First-principles data

formula  symmetry  method  result
Bi2 In6 Sn1  Amm2, No. 38  r²SCAN+rVV10  In 5s partial density of states at the Fermi level per eV per In atom 0.13; In 5p partial density of states at the Fermi level per eV per In atom 0.25; Sn 5s partial density of states at the Fermi level per eV per Sn atom 0.083; Sn 5p partial density of states at the Fermi level per eV per Sn atom 0.30; Bi 6s partial density of states at the Fermi level per eV per Bi atom 0.042; Bi 6p partial density of states at the Fermi level per eV per Bi atom 0.41
Bi1 Cr1 O4  P2/c, No. 13  r²SCAN+U+rVV10  elastic constant C46 -8.4 GPa
Mg4HfIn5  P4/mmm  r²SCAN  Hf 5d partial density of states at the Fermi level per eV per Hf atom 1.03; In 5s partial density of states at the Fermi level per eV per In atom 0.085; In 5p partial density of states at the Fermi level per eV per In atom 0.38
Rh2 Y2 Zn3  C2/m, No. 12  r²SCAN  ⟨V_Bader⟩(Y) 15.6 Å3; ⟨V_Bader⟩(Rh) 22.8 Å3; ⟨V_Bader⟩(Zn) 17.0 Å3
Fr2 O7 Ra1 U2  I4/mmm, No. 139  HSE  computed band-gap energy 3.75 eV
TaP  I41md  r²SCAN  volume-normalised absorption cross-section of a small spherical particle in water over 400–700 nm 10 μm²/μm³; volume-normalised absorption cross-section of a small spherical particle in water over 700–1350 nm 4.2 μm²/μm³
CrVO3  R3c  HSE  size of the largest magnetic moment inside any chromium atomic sphere 2.42 μB; size of the largest magnetic moment inside any vanadium atomic sphere 1.50 μB
Rh1 Si2 Y1  R-3m, No. 166  r²SCAN  Rh–Si nearest-neighbor distance 2.42 Å; Y–Si nearest-neighbor distance 2.96 Å
C14H10Cl2N2  P21/c, No. 14  HSE  computed band-gap energy 3.05 eV
C2 N1 V6  P-3m1, No. 164  r²SCAN  average imaginary part of the interband relative permittivity (800–2500 nm) 48
Ag1 Cu1 Te3 Ti1  C2/m, No. 12  r²SCAN+rVV10 shifted to the HSE06 gap  n_∞ 4.26; optical dielectric constant 18.2; refractive index at 589 nm 3.65; static electronic birefringence 0.767; Δn at 589 nm 0.673; photon energy at which the direct absorption coefficient reaches 1 μm⁻¹ 0.71 eV
Ca2 Hf1 O6 Sc1  P21/c, No. 14  r²SCAN  magnetisation μ_0M 0.092 T; spin polarization of the density of states at the Fermi level -100 %
O6 Sc1 Ti2 V1  P1, No. 1  HSE  computed minimum vertical gap between the valence and conduction bands 1.85 eV
As1 Ge1 Se1  Pnna, No. 52  r²SCAN+rVV10  elastic constant C11 71.7 GPa; elastic constant C12 38.8 GPa; elastic constant C13 14.7 GPa; elastic constant C22 73.3 GPa; elastic constant C23 10.3 GPa; elastic constant C33 25.5 GPa
C8H6CuN8  C2/c, No. 15  r²SCAN+rVV10  average partial charge on copper by Bader partitioning 1.24 e; average partial charge on carbon by Bader partitioning 0.80 e; average partial charge on nitrogen by Bader partitioning -1.28 e; average partial charge on hydrogen by Bader partitioning 0.44 e
MgAl8  I4/mmm  r²SCAN  elastic constant C11 143 GPa; elastic constant C12 50.6 GPa; elastic constant C13 56.0 GPa; elastic constant C33 139 GPa; elastic constant C44 47.8 GPa; elastic constant C66 33.6 GPa